Simulation summary

[SevenNet-l3i5 (machine-learned potential)] triplatinum tetroxide (Pt3O4) (Pm-3n): volume = 13.0 Å³/atom
[r2SCAN] SnHgZn2S4 (I-42m): volume = 24.1 Å³/atom
[PBEsol] Co4NiCu (P-6): volume = 10.5 Å³/atom
[MACE-MPA-0 (machine-learned potential)] Pd3Te8 (R-3), at 4 GPa: volume = 24.5 Å³/atom
[PBEsol] Ti4Mo3 (Cm): volume = 15.7 Å³/atom
[LDA] Ca2Ta3O8 (C2/m): volume = 12.7 Å³/atom
[r2SCAN] Zn2LaAuTe4 (P2/m), at 4 GPa (remark: doubtful: the cells may differ in a second way, such as a distortion that only some of them made, so their differences needn't come from the stated change): volume = 26.0 Å³/atom
[PBEsol] K7In5Sb4O16 (P2): volume = 17.3 Å³/atom